Computed values

* gallium zinc oxide (amorphous, 1 Ga per 2 Zn), Zn atom (bonded to 4 O at 1.99 to 2.13 Å), non-defective cell, melt-quench realization 5: HSE06 on r2SCAN geometries (remark: such values missed their lab check; a learned potential made the glass) ⁶⁷Zn quadrupolar coupling constant C_Q 26.2 MHz
* amorphous In-Zn oxide (In:Zn = 1:2), Zn atom (neighbours O at 1.94, 1.94 and 1.98 Å; H at 1.81 Å; nearest metal Zn at 2.73 Å; 1.81 Å from the defect) at an O vacancy holding one H (charge +1; as H on metal; the missing O was bonded to 4 Zn; nearest metals Zn at 1.9 Å, Zn at 1.9 Å, Zn at 2.0 Å, Zn at 2.5 Å and Zn at 3.5 Å): HSE06 on r2SCAN geometries (remark: such values missed their lab check; a learned potential made the glass; the sign means little, as η is near 1) ⁶⁷Zn quadrupolar coupling constant C_Q 15.5 MHz, asymmetry parameter of the nuclear quadrupole interaction 0.90
* gallium zinc oxide (amorphous, 1 Ga per 5 Zn), Zn atom (bonded to 4 O; 2.56 Å from the defect) at interstitial H (charge -1; as a hydroxyl; nearest metals Zn at 2.3 Å, Zn at 2.4 Å, Zn at 2.6 Å, Ga at 2.6 Å and Zn at 2.6 Å): r2SCAN meta-GGA (remark: such values missed their lab check; a learned potential made the glass; metals trap two of the electrons, and in HSE06 such forms are almost never as stable as charge +1; includes a lasting rearrangement of the glass) ⁶⁷Zn quadrupolar coupling constant C_Q 21.3 MHz, asymmetry parameter of the nuclear quadrupole interaction 0.32
* indium zinc oxide (amorphous, 1 In per 5 Zn), Zn atom (bonded to 3 O; 3.54 Å from the defect) at an O vacancy with one H 4.0 Å away (charge -1; as H on metal; the missing O was bonded to 4 Zn; the metals nearest to the vacant site are In at 1.9 Å, Zn at 2.0 Å, Zn at 2.0 Å, Zn at 2.0 Å and In at 3.2 Å): HSE06 on r2SCAN geometries (remark: such values missed their lab check; a learned potential made the glass; it may ionize in a larger cell; metals trap two of the electrons, and in HSE06 such forms are almost never as stable as charge +1) ⁶⁷Zn quadrupolar coupling constant C_Q 51.3 MHz